ordered HgTe$_{0.25}$S$_{0.75}$ (P$\bar{4}$3m) by r2SCAN (remark: doubtful: it includes the strain energy of another functional's geometry) => energy of formation -0.22 eV per atom
B2 AlRu by SevenNet-0 (machine-learned potential) => energy of formation -0.69 eV per atom [lab value: formation enthalpy -120 kJ/mol]
HgCd$_{2}$SeTe$_{2}$ (I$\bar{4}$m2) by PBEsol => energy of formation -0.35 eV per atom
ordered Mg$_{0.5}$Zn$_{0.5}$Se (R3m) by PBEsol => energy of formation -0.92 eV per atom